Computed values

Calculations on SrCoRuGe2 (space group I-4m2) with AM05 yield a formation energy from the elements of -0.45 eV/atom. With r2SCAN, we obtain for SiC (space group Imm2, No. 44) (biaxial ε_∥ = +1.6%, (100) plane) a lowest zone-center optical phonon frequency (negative if imaginary) of 274.7 cm-1, an average lattice thermal conductivity at 300 K of 186.5 W/(m·K) and an average lattice thermal conductivity of the isotopically pure crystal at 300 K of 203.6 W/(m·K). When unstrained SiC (6H, P63mc) is measured, the thermal conductivity is 5 W/(cm K), or 500 W/(m K). With HSE12, we obtain for Pd2RhAl3 (space group P-3m1, No. 164) (remark: doubtful: it includes the strain energy of another functional's geometry) a ΔH_mix relative to RhAl (Pm-3m) and PdAl (Pm-3m) of 66.92 meV atom⁻¹. Calculations on Sc2SbAsSe6 (space group Pm, No. 6) with WC yield a volume of 25.0 Å³/atom. With PBEsol, we obtain for IrAl2 (space group Fm-3m) a volume of 16.7 Å³/atom. With HSE06, we obtain for ScAgSe2 (space group R3m, No. 160) a theoretical direct gap E_g,dir of 2.467 eV. Calculations on RuCoAl (space group Cmcm, No. 63) (biaxial ε_∥ = -1.6%, (001) plane) with PET-OMat-S (machine-learned potential) yield a strain energy per atom of 7.938 meV atom⁻¹ and an average in-plane stress (tensile positive) of -6.292 GPa. Calculations on HfAlSi (space group Fdd2, No. 43) with HSE12s+SOC yield a volume of 17.3 Å³/atom. Calculations on HfZrTiSe6 (space group Cm, No. 8) with rev-vdW-DF2 yield an electronic DOS in a window of about ±0.4 eV centered on the Fermi energy of 0.218 states/eV per atom. Calculations on CuAgB2S4 (space group I-4, No. 82) with PET-OMat-S+D3(BJ) (machine-learned potential) yield a volume of 14.7 Å³/atom. Calculations on GaPOS3 (space group P1, No. 1) (-2.4% [001] uniaxial strain) with GW (G₀W₀@HSE06) yield a theoretical VBM–CBM gap of 5.12 eV. With SevenNet-0 (machine-learned potential), we obtain for LuGdO4 (space group Cm, No. 8) a compression modulus of 129 GPa.